Simulation summary

CrAsS3 (space group C2/m, monoclinic) by r2SCAN+rVV10 => ΔEf -0.5 eV per atom